RPBE gives the (001) surface of AgHg (P4/nmm) (slab: large) (remark: relaxed again to a c axis 7% longer than its try's) a sulfur adsorption energy calculated with the RPBE functional of 0.55 eV.
RPBE predicts that the (100) surface of Ag7CdIn4 (C2/m) (remark: relaxed again to a volume 9% larger than its try's) has a sulfur adsorption energy calculated with the RPBE functional of -0.55 eV.
RPBE gives the (0001) face of Ag18AuHg3In6 (P63/m) (remark: relaxed again to a volume 8% larger than its try's) a sulfur adsorption energy calculated with the RPBE functional of -0.44 eV.